Simulation summary

We ran PBEsol+DMFT at 600 K, paramagnetic on hexagonal Li2Mo3N6V (space group #193) (double counting: following, bands: pbesol, kelvin: 600) and found that its DMFT bandgap E_g in the PM phase is 0.0 eV, its correlation-induced mass enhancement calculated with DMFT is 2.10, its linear specific-heat coefficient γ (DMFT, per f.u.) is 42.9 mJ/(mol K²), its largest long-time local moment (z component, paramagnetic DMFT) is 0.90 Bohr magnetons and its largest unscreened (instantaneous) local moment along one axis within DMFT is 1.75 Bohr magnetons.
When orthorhombic Ge3Mn3TaTi2 (space group #38) (double counting: fixed, bands: r2scan, kelvin: 600) is calculated with r2SCAN+DMFT at 600 K with a fixed double counting, paramagnetic, the DMFT bandgap E_g in the PM phase is 0.0 eV, the largest long-time local moment (z component, paramagnetic DMFT) is 1.20 Bohr magnetons and the largest unscreened (instantaneous) local moment along one axis within DMFT is 2.31 Bohr magnetons.
We ran r2SCAN+DMFT at 600 K with a fixed double counting, paramagnetic on YFeAl2 (space group Cmcm) (double counting: fixed, bands: r2scan, kelvin: 600) and found that its DMFT bandgap E_g in the PM phase is 0.0 eV, its largest long-time local moment (z component, paramagnetic DMFT) is 0.81 Bohr magnetons and its largest unscreened (instantaneous) local moment along one axis within DMFT is 1.88 Bohr magnetons.
We ran r2SCAN+DMFT at 600 K with U = 5.7 eV and a fixed double counting, paramagnetic on rhombohedral Hf6Mn11Nb2 (space group #166) (u: 5.7, double counting: fixed, bands: r2scan, kelvin: 600) and found that its DMFT bandgap E_g in the PM phase is 0.0 eV, its largest long-time local moment (z component, paramagnetic DMFT) is 1.04 Bohr magnetons and its largest unscreened (instantaneous) local moment along one axis within DMFT is 2.31 Bohr magnetons.